Simulation summary

| Formula | Space group | System | Method | Result |
|---|---|---|---|---|
| triclinic C4H20Cl6Ir2O6 | P-1, No. 2 | +1.6% biaxial strain in the (001) plane | r2SCAN+D3(BJ) | longest H bond length in the first coordination shell 1.090 Å; relative change in the (001) interplanar spacing -1.550 % |
| triclinic CsH5P2O8 | P-1, No. 2 | - | r2SCAN | longest H bond length in the first coordination shell 1.051 Å |